DFT results

Q: What does PBEsol give for Gd1 Na1 S1 Se1 [R3m] (-3% biaxial strain in the (0001) plane)?
A: The net moment is 1.75 μB/atom.

Task: estimate the PW91 result for Ba2 Fe1 Nb1 O6 [P4/mmm] (+2% biaxial strain in the (001) plane).
Answer: density of states within about 0.2 eV of the Fermi level 0.232 states/eV per atom, spin polarisation near the Fermi level -35.55 % and largest spin moment on one atom 3.590 μB

Q: What does vdW-DF-C09 give for Ag2In3 [C2/m] (at 0.5 GPa)?
A: The volume is 21.2 Å³/atom.

Task: estimate the PBE result for Ge1 Ir4 Si1 [P-6m2].
Answer: density of states within about 0.2 eV of the Fermi level 0.481 states/eV per atom

Task: estimate the PBE result for Cd1 Se1 Te1 Zn1 [P3m1].
Answer: volume 29.6 Å³/atom

Task: estimate the PBE+D3(BJ) result for In8 S3 Se3 Te2 [Pm].
Answer: mean electron mass 0.10 m_e

Q: What does HSE06@PBE give for Bi1 Li2 Nb1 O6 [R-3] (-2% biaxial strain in the (11-20) plane)?
A: The computed band gap is 3.14 eV.

Task: estimate the PBE+D3(BJ) result for Mo4 S3 Se2 Te3 [Pm] (+2% biaxial strain in the (001) plane).
Answer: lattice constant a 5.797 Å, lattice constant b 3.375 Å, lattice constant c 12.95 Å, density 6.698 g/cm³, mean distance to the nearest neighbour 2.505 Å and shortest distance from S to its first shell of neighbours 2.394 Å

Q: What does rev-vdW-DF2 give for Ga2 Ge1 Te4 [R3m] (+1.6% biaxial strain in the (0001) plane)?
A: The density of states within about 0.2 eV of the Fermi level is 0.292 states/eV per atom, the energy relative to the unstrained cell is 3.656 meV/atom and the mean in-plane stress, positive in tension is 1.292 GPa.

Task: estimate the optB88-vdW result for Ag1 In1 [Pm-3m].
Answer: volume 21.9 Å³/atom

Q: What does LDA give for BaPbZr2O6 [Cm]?
A: The energy relative to the Amm2 structure is 0.00 meV/atom.

Task: estimate the PBE result for In1 Li1 Te2 [P3m1].
Answer: energy of formation -0.58 eV/atom